- Co2Pt4Ni3 (#12): DFT (PBEsol) mean nearest-neighbour (NN) distance of cobalt for a coordination number of 12 2.613 Å
- NiCo3Ru (#63): DFT (PBEsol) mean nearest-neighbour (NN) distance of cobalt for a coordination number of 12 2.490 Å
- CrCo3Rh5 (#44): r2SCAN meta-GGA mean nearest-neighbour (NN) distance of cobalt for a coordination number of 12 2.636 Å
- Nb3CoRu2Si3 (#38): r2SCAN meta-GGA mean nearest-neighbour (NN) distance of cobalt for a coordination number of 12 2.691 Å